crystal; symmetry; case; theory; remark; result
Hf3NiGe2; Pnma; (001) surface, 10.2 Å film; DFT-r2SCAN; -; "average distance from each atom to its closest neighbor 2.522 Å; geometric slab thickness excluding atomic radii 9.031 Å; shortest nearest-neighbor distance 2.325 Å"
Ni2Zn2Ge; P-3m1; (10-10) surface, 13.6 Å film; r2SCAN+rVV10; doubtful: it includes the strain energy of another functional's geometry; surface energy σ 1.98 J/m²
orthorhombic Mg₈Au₃Sn₂; Cmmm; (010)-oriented surface, film 6.8 angstroms in thickness; DFT-PBEsol; -; surface energy σ 0.82 J/m²
hexagonal Ta₂Fe₃Co; P6₃/mmc; (101̄0)-oriented surface, film 4.1 angstroms in thickness; PBEsol+DMFT; -; calculated E_gap 0.00 eV
Ta3Mo; Immm; (010) surface, 4.6 Å film; r2SCAN+SOC; -; vacuum work function 4.66 eV
rock-salt SrO; -; silver on the strontium site, 1 out of 16; AM05; doubtful: it includes the strain energy of another functional's geometry; ΔE_sub 6.14 eV
tetragonal Y₂Ni₄ZnAs₃; P4̄m2; neutral vacancy on the yttrium sublattice, cell size N_atoms = 30; DFT-r2SCAN; -; "average outward displacement of the defect's nearest neighbors -0.009 Å; largest atomic shift in the host crystal 0.064 Å"
tetragonal Ca₆ZnAl; I4/mmm; (100)-oriented surface, film 5.3 angstroms in thickness; HSEsol; -; calculated E_gap 0.00 eV
monoclinic CaGaI₃; C2/m; neutral vacancy on the calcium sublattice, 30-atom simulation cell, with respect to the elemental phases; optB88-vdW; doubtful: it includes the strain energy of another functional's geometry; formation energy 5.25 eV
trigonal Pb₃Hf₂SnO₉; P3m1; neutral vacancy on the hafnium sublattice (site 1 of 2), cell size N_atoms = 30; DFT-PBEsol; doubtful: the moment doesn't fit the electron count, so bands are partly filled on this k-mesh; "cell spin magnetic moment 2.855 μ_B; maximum spin magnetic moment on a single atom 0.926 μ_B"
tetragonal Zr₂RuZn; P4/mmm; (110)-oriented surface, film 11.5 angstroms in thickness; DFT-PBEsol; -; surface energy σ 1.83 J/m²
tetragonal YAg₃Pd₈Bi₄; I4/mmm; -; MS0; -; electronic DOS in a window of about ±0.4 eV centered on the Fermi energy 0.427 states/eV per atom
Ti₃Ir₂NiIn₂Al; -; film, in (010) orientation,, ca. 13 Å thick, in the ordered crystal's own setting; DFT (LDA); -; vacuum work function 4.29 eV
tetragonal TaAu; P4/mmm; -; DFT-r2SCAN; -; "electronic DOS in a window of about ±0.2 eV centered on the Fermi energy 0.609 states/eV per atom; mean Fermi speed 6.723 10⁵ m/s"
monoclinic Y₉CuPd₂₃Au₃; Cm; -; DFT-HSE06; -; electronic DOS in a window of about ±0.4 eV centered on the Fermi energy 0.297 states/eV per atom
FeSi2; P4/mmm; Re substituting for Fe, 1 in 8; DFT-HSE06; -; ΔE_sub -0.53 eV